DFT results

Crystal & Symmetry & Functional & Remark & Conduction-band effective mass [m₀] \\
\hline
Sr3BrCl5 & Amm2 & DFT (r2SCAN) & - & 0.60 \\
LiYF$_4$ & P4/mmm & DFT-PBEsol & doubtful & 1.07 \\